{"formula": "Al7PAs4Sb2", "sg": "R3m", "xc": "BEEF-vdW", "cell volume per atom [Å^3/atom]": 25.1}